Formula; System; Method; Remark; Result
shorted PbTiO3-based FeCAP (P4mm phase, (001) orientation) with Pt(001) electrodes; 25 cation planes thick, ending in TiO2, fcc Pt strained to fit the film, abrupt single-domain model, planes counted from the interface that the polarization points away from; r2SCAN+rVV10; not checked against measurements; "plane-resolved DOS at E = EF in cation plane no. 7 1.7e-06 per eV per cation; plane-resolved DOS at E = EF in cation plane no. 8 8.1e-08 per eV per cation; plane-resolved DOS at E = EF in cation plane no. 9 9.5e-08 per eV per cation; plane-resolved DOS at E = EF in cation plane no. 10 4.5e-09 per eV per cation; plane-resolved DOS at E = EF in cation plane no. 11 1.1e-08 per eV per cation; plane-resolved DOS at E = EF in cation plane no. 12 4.5e-10 per eV per cation"
amorphous WO3 with 4.1 OH per nm² (a model of tungsten's native oxide); "HfCl4 adsorbed on a full inhibitor layer of acetic acid (bound by AcOH + OH* → C2H3O2* + H2O; 3.4 per nm²), 1.46 nm² cell, gas at 10 Pa"; transition-state theory on ωB97M-V//r2SCAN+rVV10; "not checked against measurements; one patch of a glass that a learned potential made; with estimated vibrations"; log10 θeq of the intact molecule at 250 °C, neglecting reactions -0.2